Calculated properties

crystal & symmetry & case & theory & remark & result \\
\hline
the Σ9 (114)[1-10] symmetric tilt grain boundary in diamond-cubic Ge & - & - & DFT-PBEsol & not checked against measurements; a lower structure may exist; may depend on the cell's size; the boundary is a wide layer & W_sep 1.85 J/m^2 \\
wurtzite GaN & P63mc, no. 186 & Fe_{Ga}–V_{N} center, charge 0, spin 2, about Cs symmetry, nucleus: Ga with 3 N at 1.94 to 1.96 Å, 3.05 Å from the atom with the most spin, mean of 2 alike & PBEsol on HSE06 geometries & the isotropic part lacks core polarization & gallium-69 contact hyperfine constant -19.1 MHz; axial hyperfine coupling constant b of ⁶⁹Ga (with A∥ = a + 2b) -0.65 MHz \\
an intermediate of the gas-phase ligand exchange Rh(CH2CHCH2)(CO)2 + SiH2Cl2 → RhCl(CO)2 + SiH2ClCH2CHCH2 & - & singlet, whose only reacting bonds are the old Rh-C and the new Rh-Cl & ωB97X-D3(BJ) & - & Rh-C bond length (bond that breaks during the reaction) 2.11 Å; Rh–C Mayer BO (bond cleaved in the reaction) 1.51; Si-Cl bond length (bond that breaks during the reaction) 2.74 Å; Si–Cl Mayer BO (bond cleaved in the reaction) 0.18; d(Rh–Cl) for the bond formed by the reaction 2.38 Å; Mayer bond order (MBO) of the Rh–Cl bond created during the reaction 0.80 \\
ligand-exchange pathway from SiH(CH3)3 + AlH3 to SiH2(CH3)2 + AlH2(CH3) in the gas phase & - & - & ωB97M-V//ωB97X-D3(BJ) & not checked against measurements & ΔH of reaction at 298 K 1.0 kJ mol⁻¹; reaction Gibbs energy ΔrG at 100 °C and 1 bar -9.6 kJ mol⁻¹; reaction Gibbs energy ΔrG at 200 °C and 1 bar -12.1 kJ mol⁻¹; reaction Gibbs energy ΔrG at 300 °C and 1 bar -14.5 kJ mol⁻¹; reaction Gibbs energy ΔrG at 400 °C and 1 bar -16.8 kJ mol⁻¹ \\
the gas-phase reaction CH3NC(CH3)NCH2 → CH3C(N)NCH2 + CH3 & - & - & optB88-vdW//PBE0-D3(BJ) & not checked against measurements & molar reaction enthalpy at 298 K 307.8 kJ mol⁻¹ \\
vacancy-compensated monoclinic P21/c HfO2 (6.25 cation% Sr, 3.12% of O sites vacant) with the dopants in successively filled adjacent cation layers perpendicular to [010] of the polar phase & - & supercell of Hf30Sr2O62, σij = 0 for all components & r²SCAN+rVV10 & not checked against measurements & energy relative to the polar orthorhombic Pca2_1 phase -19.7 meV per formula unit \\
initially bare Si(100), with buckled dimers (p(2×2)), after adsorbing 1.7 Br per nm² & - & 1.18 nm² cell & r²SCAN+rVV10 & - & broken backbonds per supercell 0.0 \\
ClF3/θ-TaN(0001), bare Ta termination & - & coverage 1.12 per nm², reacted: split into Cl (on Ta) and 3 × F (on Ta), 3 Cl-F bonds opened & r²SCAN+rVV10 & this method missed its lab check; the surface is metastable, as it has a lower form & reactive adsorption energy relative to the gas-phase molecule (negative = exothermic) -17.28 eV \\
H interstitial defect in a low-density amorphous InGaZnO4 network (4.75 g cm⁻³) & - & averaged over sites & r²SCAN + transition-state theory & a learned potential made the glass; not checked against measurements & common logarithm of the proton jump frequency in s⁻¹ from one O to another over the lowest barrier, charge state +1, at 100 °C 4.2; common logarithm of the proton jump frequency in s⁻¹ from one O to another over the lowest barrier, charge state +1, at 250 °C 6.5; common logarithm of the proton jump frequency in s⁻¹ from one O to another over the lowest barrier, charge state +1, at 400 °C 7.9 \\
a-InZnO (In:Zn = 1:3) & - & Zn atom (bonded to 4 O; 2.49 Å from the defect) at interstitial H (charge +1; as a hydroxyl; nearest metals Zn at 2.3 Å, Zn at 2.3 Å, Zn at 2.5 Å, Zn at 2.5 Å and In at 2.6 Å) & HSE06 on r²SCAN geometries & such values missed their lab check; a learned potential made the glass & ⁶⁷Zn C_Q -14.3 MHz \\
the second transition state in the aqueous cleavage of the Ge-Si bond of Ge(SiH3)(OH)2-SiH3 (a cluster model of SiGe) by F⁻ & - & 3 further explicit waters, etchant at 1 mol/L, associative path; at this point: Ge-Si breaks & B3LYP-D4/C-PCM & - & Ge(central)–Si(leaving) bond length 3.690 Å; imaginary frequency magnitude 39 cm⁻¹ \\
Ti at the Σ7 (321)[-111] symmetric tilt grain boundary in fcc Rh & - & most stable site, one solute atom per 0.81 nm² & DFT-r2SCAN & - & minimum Ti-Rh distance from the solute 2.60 Å; Bader partial charge of the Ti impurity atom 1.56 e; Hirshfeld magnetic moment of the Ti solute 0.00 μB; Voronoi volume of the Ti solute 14.6 Å^3 \\
H-covered GaN(0001) & - & reaction H* + H* → H2(g) (recombinative desorption) at two neighbouring top atoms (Sc-H and Ga-H), H on three top atoms in four, 1.05 nm² cell & HSE06-D3(BJ)//r²SCAN+rVV10 & r2SCAN+rVV10 missed its lab check on barriers & activation energy 1.17 eV; ΔE‡_rev (adsorbed products) 0.24 eV; overall reaction barrier, maximum energy rise from any state to a subsequent state, including product desorption 1.23 eV \\
clean W(110) & - & ordered monolayer of the phosphonic acid C2H7O3P (R-PO(OH)2 → RPO3H* + ½ H2, R = ethyl), Γ = 4.04 molecules nm⁻², 2/cell & BEEF-vdW on rev-vdW-DF2 geometries & not checked against measurements & ΔE_rxn per molecule (vs uncoated surface + gas, negative if favourable) -2.25 eV; bare-surface work function Φ0 5.07 eV \\
bare Mo(110) & - & reaction Ru(C6H6)(chd) → Ru(C6H6)* + chd* (Ru(C6H6)(chd) = (benzene)(1,3-cyclohexadiene)ruthenium), 1.12 nm² cell & RPBE//r²SCAN+rVV10 & r2SCAN+rVV10 missed its lab check on barriers; crowded by its periodic images; from a constrained structure, not a true saddle; the adsorbed molecule has a nearly broken bond & reaction barrier from the adsorbed state 1.23 eV \\
gaseous Co(allyl)(CO) & - & name: (allyl)(carbonyl)cobalt & binary-encounter-Bethe (BEB) theory on Hartree-Fock orbitals with an ωB97M-V threshold & not checked against measurements; its ionization threshold is unsure; Hartree-Fock's electronic state may differ from DFT's & total electron ionization cross section at 50 eV 11.3 Å²; total electron ionization cross section at 70 eV 12.3 Å²; total electron ionization cross section at 100 eV 12.3 Å²; total electron ionization cross section at 200 eV 10.4 Å²; total electron ionization cross section at 500 eV 6.52 Å²; total electron ionization cross section at 1000 eV 4.08 Å² \\
a-HfO2 with 6.7 OH/nm² & - & etch step HF(g) → F (on 1 Hf) + H (on 1 O) (HF splitting its H-F bond, starting over Hf and O), lateral cell area of 1.19 nm² & transition-state theory on HSE06-D3(BJ)//r²SCAN+rVV10 & not checked against measurements; one patch of a glass that a learned potential made & log10 of the rate constant (s⁻¹) from the adsorbed state at 25 °C 8.4; log10 of the rate constant (s⁻¹) from the adsorbed state at 250 °C 10.1; log10 of the rate constant (s⁻¹) from the adsorbed state at 600 °C 10.9 \\
gas-phase dissociation V(OMe)3 → V(OMe)2 + OCH3 & - & - & r²SCAN-D4//ωB97X-D3(BJ) & not checked against measurements & 0 K bond dissociation energy 3.42 eV \\
Ag adatom on freestanding 1H-MoS2 (monolayer, ε = 4% biaxial tension) with one S vacancy on each side, nearest to each other & - & - & rev-vdW-DF2 on r²SCAN+rVV10 geometries & not checked against measurements; assumes that the spin changes freely & cross-layer diffusion barrier starting at the landing site 1.91 eV \\
bare (110) face of NiAl & - & C atom (bonded to 3 H and N; one of 8 alike) of intact adsorbed Zr(NMe2)4, θ = 1.08 nm⁻² & RPBE ΔSCF on r²SCAN+rVV10 geometries & its lab check passed, but had no case like this & C 1s core-level binding energy relative to EF (calibrated against one experimental peak) 285.33 eV \\
surface reaction cyclo[C(CH2CH3)(O)CHCHCHCH](ads) → EtCp(ads) + O(ads) on Ir(211) & - & - & optB88-vdW//rev-vdW-DF2 & not checked against measurements & reaction energy with each species adsorbed separately -0.93 eV \\
amorphous mixed oxide of indium, gallium and zinc in the atomic proportions 10:1:1 & - & O atom (bonded to 3 In; 2.92 Å from the defect) at an O vacancy (charge +2; the missing O was bonded to 4 In; nearest metals In at 2.1 Å, In at 2.4 Å, In at 2.6 Å, In at 2.6 Å and Zn at 3.4 Å) & DFT-r2SCAN & such values missed their lab check; a learned potential made the glass & ¹⁷O quadrupolar coupling constant C_Q 4.28 MHz; quadrupolar asymmetry parameter ηQ 0.10 \\
amorphous mixed oxide of indium, gallium and zinc in the atomic proportions 1:3:6 & - & Zn atom (bonded to 4 O; 2.29 Å from the defect) at an O vacancy holding one H (charge -1; as H on metal; the missing O was bonded to 1 Ga and 3 Zn; nearest metals Zn at 1.4 Å, Zn at 1.4 Å, Zn at 1.6 Å, Zn at 3.4 Å and Zn at 3.4 Å) & LAK on r²SCAN geometries & such values missed their lab check; a learned potential made the glass; metals trap two of the electrons, and in HSE06 such forms are almost never as stable as charge +1 & ⁶⁷Zn C_Q 19.0 MHz \\
rupture of the Si–N linkage of Si(OH)3–NHSiF3 (a molecular model of silicon nitride) by HF and H3O⁺ acting together in water & - & associative mechanism, not the lowest pathway located, 3 additional explicit waters, preformed etchant complex at 1 mol/L & LC-ωPBE-D3(BJ)/SMD//B3LYP-D4 & this method missed its lab check; ωB97M-V's Si-N barriers are far below those from measured etch rates & ΔG‡(25 °C, largest rise from reactants or any earlier minimum) 62.9 kJ mol⁻¹ \\
W_3 on the (101) face of α-cristobalite SiO2, single silanol number 4.9 OH/nm² & - & putative global minimum, unreacted with the surface & r²SCAN+rVV10 & this method missed its lab check; rests on an intact structure that is metastable against reacting with the surface & average adatom–adatom binding energy per atom of the cluster, isolated-adatom reference (positive = attractive) 3.07 eV; formation energy per metal atom (reference: bulk metal) 5.05 eV; binding energy per atom relative to free atoms (positive = bound) 3.31 eV \\
gas-phase dissociation YMe3⁻ → YMe2 + CH3⁻ & - & - & ωB97M-V//ωB97X-D3(BJ) & not checked against measurements & dissociation energy at 0 K 3.47 eV \\
reaction Ru(CH2CHCHCH2)(PhEt)* + O* → Ru(cyclo[C(CHCH3)CHCHCHCHCH])(CH2CHCHCH2)* + OH* on Ru(10-11) & - & PhEt: ethylbenzene & harmonic transition-state theory on RPBE//rev-vdW-DF2 & a bond is so stretched that an adsorbate may be little more than its pieces; the barrier may be far too high, as the path may not begin at the reactant's lowest pose & 300 °C reverse rate constant per site at unit coverages, log10(k/s⁻¹) 1.0 \\
L21 Au2ScAl & - & - & RPBE & not checked against measurements; the lattice has imaginary phonons at 295 K in one or more functionals & squared free-carrier (Drude) plasma energy 35.7 eV² \\
wurtzite ZnO & P63mc, no. 186 & Er_{Zn} defect & DD-RSH-CAM + a hydrogenic model with r²SCAN's band mass & the host's gap may be too wide; this method missed its lab check; 4f levels left out & (+1/0) defect level above the top of the valence band 3.91 eV; (+1/0) defect level below the bottom of the conduction band 0.03 eV \\
ZrF4 → ZrF3 + F (gas phase) & - & - & B2GP-PLYP-D3(BJ)//ωB97X-D3(BJ) & not checked against measurements & 0 K bond dissociation energy 6.71 eV \\
cubic SiC (3C, F-43m) with 3.7% of the carbon atoms replaced by antimony (1.8×10²¹ cm⁻³) & - & periodically doped with neutral impurities, r2SCAN cell parameters from before doping, excluding SOC & LAK on r²SCAN geometries & not checked against measurements & Fermi level position above the CBM (pristine host, same electron density, compensating jellium) 0.699 eV \\
zinc-blende AlAs & F-43m & B on Al's site, neutral, 1e20 defects/cm³ & PBEsol (partly with r²SCAN force constants) + T-matrix and Boltzmann transport & the same calculation in r2SCAN missed its lab check & κph at 300 K for a 20 nm phonon-boundary scattering length 6.40 W/mK; κph at 300 K for a 100 nm phonon-boundary scattering length 13.9 W/mK; κph at 300 K for a 1000 nm phonon-boundary scattering length 28.4 W/mK \\